Computed values

Formula & Space group & Method & Ionization energy [eV] \\
\hline
(010) YTa$_{3}$W$_{2}$MoS$_{12}$ surface & P2$_{1}$/m, No. 11 & r²SCAN+rVV10 & 3.28 \\